{"compound": "Pb2SnSTe2", "space_group": "P3m1", "system": "(11-20) surface, 6.6 Å film", "method": "r2SCAN+rVV10+SOC", "E_vac − E_CBM [eV]": 4.08}
{"compound": "LiAlP2S6", "system": "lead on the phosphorus site in a sheet, 1 in 8", "method": "PBEsol+D3(BJ)", "E_vac − E_CBM [eV]": 6.07}
{"compound": "ZrSe2I2", "system": "hafnium on the zirconium site in a sheet, 25% Hf", "method": "TASK", "E_vac − E_CBM [eV]": 4.03}
{"compound": "Rb2NiSb2", "space_group": "Cmcm", "system": "(100) surface plane, 14.7 Å film", "method": "HISS+SOC", "E_vac − E_CBM [eV]": 2.32}
{"compound": "CdTiTeO6", "space_group": "P312", "system": "(11-20) surface plane, 7.7 Å film", "method": "HSE", "E_vac − E_CBM [eV]": 4.83}
{"compound": "TiSiO4", "space_group": "P-421m", "system": "(100) surface, 6.6 Å film", "method": "GGA-PBEsol", "E_vac − E_CBM [eV]": 5.53}
{"compound": "KZnSb", "space_group": "P-6m2", "system": "(11-20) surface plane, 11.2 Å film", "method": "optPBE-vdW", "E_vac − E_CBM [eV]": 3.26}
{"compound": "ScPoBr", "space_group": "Pmmn", "system": "isolated sheet, 2 layers", "method": "r2SCAN+D3(BJ)-ATM", "E_vac − E_CBM [eV]": 4.44}
{"compound": "YZnAsO", "space_group": "R-3m", "system": "(11-20) surface plane, 7.8 Å film", "method": "r2SCAN+D3(BJ)-ATM", "E_vac − E_CBM [eV]": 2.76}
{"compound": "BaCdO2", "space_group": "Pnma", "system": "(001) surface, 6.0 Å film", "method": "r²SCAN", "E_vac − E_CBM [eV]": 3.25}
{"compound": "CaBi", "space_group": "P63/mmc", "system": "(10-10) surface plane, 8.4 Å film", "method": "HSE", "remark": "doubtful", "E_vac − E_CBM [eV]": 2.69}
{"compound": "NiSiSe", "system": "(100)-oriented slab, about 8 Å thick", "method": "GGA-PBEsol", "E_vac − E_CBM [eV]": 4.67}
{"compound": "LuScS2Br2", "system": "neutral antisite lutetium on the scandium sublattice in a sheet, 36-atom cell", "method": "HSE", "E_vac − E_CBM [eV]": 3.98}
{"compound": "Mg2TaN3", "system": "(100)-oriented slab, about 10 Å thick ({11-20} on the underlying hexagonal axes)", "method": "r²SCAN", "E_vac − E_CBM [eV]": 1.69}
{"compound": "Hg2Zn3Se2Te3", "space_group": "R3m", "system": "(11-20) surface plane, 6.5 Å film", "method": "HSE", "E_vac − E_CBM [eV]": 3.90}
{"compound": "Pb4SnS5", "space_group": "C2/m", "system": "(110) surface, 7.8 Å film", "method": "DFT-LDA", "E_vac − E_CBM [eV]": 3.93}
{"compound": "Sr2SbBr", "space_group": "I41/amd", "system": "(101) surface plane, 11.6 Å film", "method": "r²SCAN", "E_vac − E_CBM [eV]": 1.45}
{"compound": "K2OsBr6", "space_group": "C2/m", "system": "(110) surface plane, 5.9 Å film", "method": "HSE", "E_vac − E_CBM [eV]": 4.76}
{"compound": "PbCd2SeTe2", "space_group": "Cm", "system": "(010) surface plane, 9.0 Å film", "method": "HSE", "E_vac − E_CBM [eV]": 3.31}
{"compound": "Ca2MnBr6", "system": "neutral Br vacancy (next to 3 Ca) in a sheet, 27-atom cell", "method": "GGA-PBEsol", "remark": "doubtful", "E_vac − E_CBM [eV]": 3.58}
{"compound": "KAuTe2", "space_group": "P4/mbm", "system": "(100) surface plane, 8.0 Å film", "method": "DFT-LDA", "E_vac − E_CBM [eV]": 4.60}
{"compound": "Sc2InN3", "space_group": "Pmmn", "system": "(010) surface plane, 6.8 Å film", "method": "r2SCAN+SOC", "E_vac − E_CBM [eV]": 2.53}
{"compound": "PdSe", "space_group": "P42/mmc", "system": "(101) surface plane, 9.5 Å film", "method": "r2SCAN+SOC", "E_vac − E_CBM [eV]": 5.29}
{"compound": "Y2PbTe4", "space_group": "C2/m", "system": "(001) surface plane, 20.4 Å film", "method": "DFT-LDA", "E_vac − E_CBM [eV]": 5.16}
{"compound": "CoS2O6F2", "space_group": "P-3", "system": "isolated sheet, 1 layer", "method": "HISS", "E_vac − E_CBM [eV]": 2.57}
{"compound": "InGa4P2Sb3", "space_group": "R3m", "system": "(11-20) surface plane, 8.4 Å film", "method": "HSE", "E_vac − E_CBM [eV]": 3.77}
{"compound": "AgGaO2", "space_group": "Pna21", "system": "(010) surface plane, 3.5 Å film", "method": "r2SCAN+rVV10+SOC", "E_vac − E_CBM [eV]": 4.63}
{"compound": "Ba2YO3F", "space_group": "P4/nmm", "system": "(100) surface plane, 4.3 Å film", "method": "HSE12s", "E_vac − E_CBM [eV]": 1.01}
{"compound": "Tl2MnCl2Br4", "space_group": "I4/mmm", "system": "(101) surface plane, 17.1 Å film", "method": "HISS", "E_vac − E_CBM [eV]": 6.32}
{"compound": "Ag2GeSTe2", "space_group": "Cmc21", "system": "(010) surface plane, 10.9 Å film", "method": "HSE", "E_vac − E_CBM [eV]": 4.38}
{"compound": "GeO", "system": "Al substituting for Ge in a sheet, 6.25% Al", "method": "HSE", "remark": "doubtful", "E_vac − E_CBM [eV]": 2.88}
{"compound": "Cd4SnS5", "space_group": "I4/mmm", "system": "(100) surface plane, 7.7 Å film", "method": "HSE", "E_vac − E_CBM [eV]": 4.21}